| Crystal | Space group | System | Theory | Remark | Maximum zone-center phonon frequency (no LO-TO splitting) [cm^-1] |
|---|---|---|---|---|---|
| ordered In0.4Sc0.6N | No. 160 | - | r²SCAN | without LO-TO splitting | 683 |
| wurtz-stannite MgCu2SiSe4 | - | -1.2% uniaxial deformation along [010] | GGA-PBEsol | without LO-TO splitting | 414 |
| ordered Mg0.2Cd0.8Te | No. 160 | - | GGA-PBEsol | without LO-TO splitting | 261 |
| Ga2 N1 P1 | No. 115 | - | SevenNet-l3i5+D3(BJ) (machine-learned potential) | without LO-TO splitting | 446 |
| Au1 N1 Pd1 Sr2 | No. 123 | - | HSE06 | without LO-TO splitting | 609 |
| Hf1 Te6 Ti1 Zr1 | No. 156 | - | rVV10 | without LO-TO splitting | 233 |
| ordered In0.5Ga0.5As0.25P0.75 | No. 25 | - | r²SCAN | without LO-TO splitting | 354 |
| Al3 Cu1 Ti2 | No. 166 | +2.25% (11-20) biaxial strain | r²SCAN | without LO-TO splitting | 520 |
| Zr2VFe3 | R-3m | at 16 GPa | MACE-MPA-0 (machine-learned potential) | without LO-TO splitting | 329 |
| Ga4 Hg1 P4 Te1 | No. 160 | - | PET-OMat-S (machine-learned potential) | without LO-TO splitting | 357 |
| rock-salt tin selenide | - | -1.2% uniaxial deformation along [110] | PET-OMAD-S (machine-learned potential) | without LO-TO splitting | 39 |
| Cu2 Se2 Si1 Te2 Zn1 | No. 42 | +2% uniaxial deformation along [001] | LDA | doubtful: differences from other cells or methods may come from unequal k-meshes, smearings or other settings; without LO-TO splitting | 372 |
| lithium aluminum telluride | No. 164 | - | PET-MAD-S 1.6 (machine-learned potential) | without LO-TO splitting | 311 |
| Mg2CdCuS4 | R3m | - | r²SCAN | without LO-TO splitting | 364 |
| ordered Cd0.5Hg0.25Zn0.25Te | No. 156 | shear strain of +4.5% between the [0001] and [11-20] directions | PET-OMAD-S (machine-learned potential) | without LO-TO splitting | 178 |
| H1 K1 Rb2 Te1 | No. 123 | +1% uniaxial deformation along [100] | GGA-PBEsol | without LO-TO splitting | 692 |